Simulation summary

1. L1₁-ordered CuPt (101̄0) surface, slab thickness = 5.4 Å: EAM (force field) γ_surf 2.59 J m⁻²
2. SbVTe4 (Pmn21), (100) surface, 3.6 Å film: PBE (remark: doubtful: it includes the strain energy of another functional's geometry) γ_surf 0.06 J m⁻²
3. hexagonal tungsten disilicide (112̄0) surface (P6₂22), slab thickness = 7.6 Å: LDA (remark: doubtful: it includes the strain energy of another functional's geometry) γ_surf 2.42 J m⁻²
4. Cu₂AgPt (110) surface (Pmm2), slab thickness = 6.6 Å: WC (remark: doubtful: it includes the strain energy of another functional's geometry) γ_surf 1.64 J m⁻²
5. ordered HgSe₀.₅Te₀.₅ (010) surface (Pmc2₁), slab thickness = 7.7 Å: PBE (remark: doubtful: it includes the strain energy of another functional's geometry) γ_surf 0.12 J m⁻²
6. Co₂CSe (100) surface (Pmn2₁), slab thickness = 8.3 Å: SCAN (remark: doubtful: it includes the strain energy of another functional's geometry) γ_surf 0.51 J m⁻²
7. ordered Zr₀.₅Ti₀.₅Si (100) surface (Pmn2₁), slab thickness = 7.4 Å: PBEsol γ_surf 2.09 J m⁻²
8. Ga₂CO (112̄0) surface (R3m), slab thickness = 9.9 Å: PBEsol (remark: doubtful: the cells may differ in a second way, such as a distortion that only some of them made, so their differences needn't come from the stated change) γ_surf 1.25 J m⁻²
9. NiBaS₂ (100) surface (P4/nmm), slab thickness = 10.8 Å: vdW-DF-cx (remark: doubtful: it includes the strain energy of another functional's geometry) γ_surf 0.86 J m⁻²
10. NiCoGeSi (010) surface (P2₁/m), slab thickness = 6.5 Å: PBEsol γ_surf 2.08 J m⁻²
11. half-Heusler SnCuMg (110) surface, slab thickness = 4.4 Å: LDA (remark: doubtful: it includes the strain energy of another functional's geometry) γ_surf 1.00 J m⁻²
12. C54-titanium disilicide (001) surface, slab thickness = 6.4 Å: MACE-MPA-0 (machine-learned potential) γ_surf 1.75 J m⁻²
13. FeMnTe₂ (101̄0) surface (P3̄m1), slab thickness = 10.8 Å: LDA (remark: doubtful: it includes the strain energy of another functional's geometry) γ_surf 0.94 J m⁻²
14. rutile-type silica (001) surface, slab thickness = 4.0 Å: PW91 (remark: doubtful: it includes the strain energy of another functional's geometry) γ_surf 2.99 J m⁻² [expt.: SiO2 (amorphous): mean surface energy = 0.259 J/m² (296 K, surface in air, HF solution calorimetry)]
15. galena (PbS) (Fm-3m), (001) surface, 8.9 Å film: LDA (remark: doubtful: it includes the strain energy of another functional's geometry) γ_surf 0.39 J m⁻²
16. Ag₃Au (001) surface (C2/m), slab thickness = 4.9 Å: PBE (remark: doubtful: it includes the strain energy of another functional's geometry) γ_surf 0.82 J m⁻²
17. ordered In₀.₅Ga₀.₅Sb (010) surface (Cm), slab thickness = 8.6 Å: PET-OMat-S (machine-learned potential) γ_surf 0.25 J m⁻²
18. HfTiGe2Si2 (C2), (100) surface, 6.5 Å film: MACE-MPA-0 (machine-learned potential) γ_surf 1.45 J m⁻²
19. tantalum (111) surface (Im3̄m), slab thickness = 6.6 Å: spline MEAM (force field) γ_surf 3.48 J m⁻² [expt.: Ta (bcc, Im-3m): mean surface energy = 2.9 J/m² (value for 0 K)]
20. molybdenum mononitride (101̄0) surface (P6₃/mmc), slab thickness = 7.4 Å: PET-OMat-S (machine-learned potential) γ_surf 1.72 J m⁻²
21. Ag₂Li (001) surface (P2/m), slab thickness = 6.7 Å: PET-OMat-S (machine-learned potential) γ_surf 0.75 J m⁻²
22. sinoite (disilicon dinitride oxide), (010)-oriented surface, slab thickness = 8.2 Å: SevenNet-l3i5 (machine-learned potential) γ_surf 2.08 J m⁻²
23. AlGaInAs₃ (100) surface (Imm2), slab thickness = 8.3 Å: PBE γ_surf 0.55 J m⁻²
24. Ni3In2Bi2 (C2/m), (001) surface, 10.4 Å film: PET-OMat-S (machine-learned potential) γ_surf 0.68 J m⁻²
25. Ti₃WC₄ (112̄0) surface (R3̄m), slab thickness = 7.6 Å: PBE (remark: doubtful: it includes the strain energy of another functional's geometry) γ_surf 3.42 J m⁻²
26. ZnPbSSe (101̄0) surface (P6₃mc), slab thickness = 10.2 Å: PET-MAD-S 1.6 (machine-learned potential) γ_surf 0.21 J m⁻²
27. CuBi2 (I4/mcm), (101) surface, 4.4 Å film: PBEsol γ_surf 0.43 J m⁻²
28. GeSiCSn (112̄0) surface (P3m1), slab thickness = 3.7 Å: PBEsol γ_surf 0.85 J m⁻²
29. TiNbP2 (Imm2), (100) surface, 8.3 Å film: PBE γ_surf 2.41 J m⁻²
30. Co₄Fe (100) surface (C2/m), slab thickness = 3.6 Å: SevenNet-0 (machine-learned potential) γ_surf 2.18 J m⁻²
31. rubidium trisulfide (100) surface (Cmc2₁), slab thickness = 15.1 Å: PET-OMAD-S (machine-learned potential) γ_surf 0.21 J m⁻²
32. TaNb3V2C6 (C2/m), (100) surface, 9.2 Å film: PBEsol γ_surf 3.25 J m⁻²